Simulation summary

| Compound | Space group | Case | Theory | Remark | Result |
|---|---|---|---|---|---|
| TiO<sub>2</sub> (titanium dioxide) | P4<sub>2</sub>/mnm, #136 | rutile-type structure, in shear on (110) along [001], other stresses relaxed | r²SCAN | past the first instability in r2SCAN | shear-induced dilatation at 24.5% shear strain 1.7 %; shear-induced dilatation at 26.2% shear strain 1.9 %; shear-induced dilatation at 28% shear strain 2.3 % |
| initially bare rutile GeO2(110), after adsorbing 2.8 HBr per nm² | - | removal of one surface atom as H2O(g), 1.07 nm² cell | RPBE//r2SCAN+rVV10 | not checked against measurements; an upper bound; sensitive to the slab's thickness | energy cost of removal at the easiest site found, with any ligands abstracted from the surface 1.94 eV |
| amorphous In-Zn oxide (In:Zn = 1:1) | - | In atom (bonded to 6 O; 3.48 Å from the defect) at an O vacancy holding one H (charge +1; as H on metal; the missing O was bonded to 2 In and 2 Zn; nearest metals Zn at 1.9 Å, In at 2.1 Å, Zn at 2.6 Å, In at 3.0 Å and In at 3.6 Å) | r²SCAN | such values missed their lab check, which had only other elements; a learned potential made the glass; the sign means little, as η is near 1 | ¹¹⁵In quadrupolar coupling constant C_Q -112 MHz; η (EFG) 0.91 |
| WSi<sub>2</sub> (tungsten disilicide) | I4/mmm, #139 | unsupported 1.14-nm-thick nanosheet with (110) faces, made, 5 atomic layers, with 5.6 O atoms/nm² adsorbed in an ordered layer on the top face, 300 K, current along [1-1-1] | r²SCAN | not checked against measurements | ballistic conductance normalised to width 5.19 G₀/nm; ballistic conductance normalised to cross-sectional area 0.354 ×10¹⁵ S/m²; ballistic conductance per unit area normalised by its bulk value 2.32; bulk-normalized conductivity (CRTA, same τ as bulk) 0.913; ballistic conductance ratio G/G<sub>clean</sub> (same crystallographic direction) 0.879 |
| amorphous Sc2O3 | - | one H2 molecule, at one cell's lowest site, centred 2.25 Å from the nearest atom of the undisturbed glass, closest contact H to O 2.06 Å, at rest | r2SCAN+rVV10 | a learned potential made the glass; for the intact gas, which may also react with the glass | rigid-host harmonic ω<sub>max</sub> of the guest 4110 cm⁻¹; rigid-host harmonic frequency ω of guest mode 2 (in descending order of frequency) 950 cm⁻¹; 3rd highest harmonic vibrational wavenumber of the guest in the rigid glass 670 cm⁻¹; 4th highest harmonic vibrational wavenumber of the guest in the rigid glass 610 cm⁻¹; 5th highest harmonic vibrational wavenumber of the guest in the rigid glass 430 cm⁻¹; 6th highest harmonic vibrational wavenumber of the guest in the rigid glass 150 cm⁻¹ |
| Co at the Σ9 (114)[1-10] symmetric tilt grain boundary in fcc Rh | - | substituting for Rh, 3.26 solute atoms per nm² | r²SCAN | - | d<sub>min</sub>(Co-Rh) 2.49 angstrom; min. Co-Co interatomic distance, d<sub>min</sub> 2.69 angstrom; Bader charge of the Co solute 0.41 e; change in grain boundary normal expansion with respect to the clean boundary -0.05 angstrom; local magnetic moment on the Co solute 2.14 μ_B |
| wurtzite aluminum nitride | - | Zr at the Al position neighboring Si at the Al position (Zr<sub>Al</sub>–Si<sub>Al</sub>), charge +1, spin 1/2, about C1 symmetry, nucleus: Al with 4 N at 1.86 to 1.89 Å, 3.14 Å from the atom with the most spin | PBEsol on HSE06 geometries | - | e²qQ/h of ²⁷Al -2.08 MHz; net unpaired spin inside the atomic Voronoi polyhedron 0.014 electrons |
| TS-2 of aqueous OH⁻ attack cleaving the Ge–Ge bond in Ge(GeH<sub>3</sub>)(OH)<sub>2</sub>-GeH<sub>3</sub>, a germanium cluster model | - | 1 further explicit water, etchant at 1 mol/L, associative path; at this point: Ge-Ge breaks | B3LYP-D4/C-PCM | - | interatomic distance r(Ge-Ge) for the bond to the departing group 3.327 angstrom; magnitude of the imaginary wavenumber 42 cm⁻¹ |
| cluster of 4 Pd atoms on the bare NiAl(110) surface | - | lowest flat-lying form | r2SCAN+rVV10 | - | minimum Pd–Pd distance within the cluster 2.77 angstrom; shortest distance to a surface Al atom 2.41 angstrom; cluster net charge from Bader analysis -3.30 e; μ<sub>spin</sub>(cluster), Hirshfeld 0.0 μ_B; adhesion energy of the cluster to the support, without cluster relaxation energy (positive = attractive) 12.21 eV |
| diamond(100)-(2×1), with one F on each dimer atom | - | etch step (*C)2(*CF)CF + HF(g) → (*C)2CF2 + *CHF (HF breaking the C-C dimer bond), 1.01 nm² cell | r2SCAN+rVV10 | - | ZPE(TS) − ZPE(adsorbed reactant) 0.04 eV; zero-point energy difference, transition state minus isolated reactants 0.06 eV; ΔZPE for reactant adsorption 0.01 eV; ΔZPE of reaction, from isolated reactants to product 0.21 eV |
| gaseous CH2CHNCCH2 | - | 10 Pa in 100 Pa of N2 | unimolecular rate theory on ωB97M-V//PBE0-D3(BJ) | this method missed its lab check on main-group rates; faster routes may be missing | log10(k<sub>max</sub> / s⁻¹) for total one-step unimolecular decomposition at 100 °C, with k<sub>max</sub> an upper bound -20.9; log10(k<sub>max</sub> / s⁻¹) for total one-step unimolecular decomposition at 200 °C, with k<sub>max</sub> an upper bound -12.7; log10(k<sub>max</sub> / s⁻¹) for total one-step unimolecular decomposition at 300 °C, with k<sub>max</sub> an upper bound -7.5; log10(k<sub>max</sub> / s⁻¹) for total one-step unimolecular decomposition at 400 °C, with k<sub>max</sub> an upper bound -4.0; conservative (lower-bound) decomposition temperature, total one-step unimolecular rate of 0.01 s⁻¹ 480 °C |
| 4H-silicon carbide | - | Rh at the C position (Rh<sub>C</sub>), 4H polytype, quasi-cubic (k) C site, charge -1, Rh relaxed off the site, no free-carrier scattering, 1e20 defects/cm³, averaged over directions | PBEsol (partly with r2SCAN force constants) + T-matrix and Boltzmann transport | the same calculation in r2SCAN missed its lab check on dopants that give free carriers; from a small supercell, whose images affect the defect strongly | phonon thermal conductivity at 300 K with the defect's mass mismatch but unchanged force constants 159 W/(m K) |